Calculated properties

r2SCAN gives ZrVSi [No. 129] (element: Zr) a mean screening shift of Zr 3d5/2 of 0.22 eV.